interstitial H near the interface of amorphous Al2O3 on amorphous SiO2 (0.3 Å into the amorphous SiO2 from interface 2, bonded to 1 O at charge +1, bonded to 1 Al at charge -1) was studied in HSE06 hybrid DFT (remark: one site in one model; a metastable level; the H stays a proton, with its electrons on the stack's own atoms; this method missed its lab check; includes rebonding), where its E − EV of amorphous Al2O3 for the vertical 0 → +1 transition equals 0.99 eV, its relaxation energy after the vertical transition from charge 0 to +1 equals 4.25 eV and its offset ΔQ of the potential energy minima in the configuration coordinate diagram, +1/0 equals 14.2 amu^½ Å.